At the HSE06 on r²SCAN+rVV10 geometries level, cubic zinc-blende ZnO with Si substituted on 2.08% of the cation sites and 2.08% of the cation sites left vacant for charge compensation (stress-free, one quasi-random Zn46SiO48 cell) (remark: this method missed its lab check) shows a calculated E_gap (counting any defect levels) of 2.28 eV.